Computed values

The Si_As defect (6-fold site) in a sheet of As₂Se₃ (arsenic selenide) (with 25% silicon) was studied in PBEsol+D3(BJ) (remark: doubtful), where its work function Φ equals 4.4 eV.

Within HISS, the (101) face of KGaPo₂ (I4/mcm) (11.0 Å thin film) is found to have a theoretical E_gap of 1.8 eV.

HfZr₂CoNi₂Al₃ (Amm2) was studied in SevenNet-0 (machine-learned potential) (remark: doubtful: it relaxed to a cell whose proportions differ from the given one's by over 8%), where its polycrystalline shear modulus in the Voigt-Reuss-Hill approximation equals 14.28 GPa, its E_Hill equals 41.21 GPa, its largest normal-mode wavenumber at the simulation cell's Brillouin-zone center equals 307.4 cm-1, its energy relative to the composition-weighted average of Zr₃CoNi₂Al₃ and Hf₃CoNi₂Al₃ in their P6̄2m forms equals -1.459 meV per atom, its VRH Poisson's ratio equals 0.443 and its longitudinal sound speed in the polycrystalline material equals 4.395 km s⁻¹.

Within PET-MAD-S 1.6 (machine-learned potential), the Cl_C defect in Hf₄GaGeC₂ (P6̄m2) (1 out of 8) is found to have a substitution energy of 2.1 eV.

A (101̄0) thin film of RhPdAs (film thickness ~11 Å, plane indexed on the ordered lattice, Cu replacing the outermost Pd atoms) was studied in PBEsol, where its DOS near EF (about ±0.2 eV) equals 0.437 states/eV per atom.

Within PBEsol, the (101) surface of Ti4Ru5Ge (P4/mmm) (9.0 Å film) is found to have a work function Φ of 3.8 eV.

The (101) face of ordered Ti₂Ge₀.₅Si₀.₅ (P4/mcc) (9.6 Å thin film) was studied in LDA, where its DOS near EF (about ±0.2 eV) equals 0.896 states/eV per atom.

Within SevenNet-0+D3(BJ) (machine-learned potential), the neutral V_P defect (site 8 of 8) in InGa₃Al₄P₈ (R3m) (48-atom supercell, referenced to the pure elements) is found to have an E_form of 1.2 eV.

A (100) thin film of SrMgPd (thickness: approx. 8 Å) was studied in PBEsol, where its work function Φ equals 3.7 eV.

The (112̄0) face of ScAgSn (P6̄m2) (7.0 Å thin film) was studied in PBEsol, where its work function Φ equals 4.2 eV.

The neutral Ga_Cu defect in TaRhCuGa (F4̄3m) (32-atom supercell, referenced to the pure elements) was studied in r²SCAN, where its E_form equals 0.5 eV.

The (311) face of Cu3Au-type NbIr₃ (3.5 Å thin film) was studied in r²SCAN, where its DOS near EF (about ±0.2 eV) equals 1.310 states/eV per atom.

Pt₅Ni₄ (C2/m) was studied in r²SCAN, where its net magnetization equals 0.6 μ_B/atom.

Ba₃Sr₃Bi₂SbCl₃ (Cm) was studied in PBEsol, where its K0 equals 21 GPa.

Within r2SCAN+SOC, the (112̄0) face of La₂YSc (R3m) (5.3 Å thin film) (remark: doubtful: it includes the strain energy of another functional's geometry) is found to have a specific surface energy of 0.9 J/m².

The (010) face of Ag₂TeS₂Se (Cmc2₁) (12.6 Å thin film) was studied in PET-OMAD-S (machine-learned potential), where its specific surface energy equals 0.1 J/m².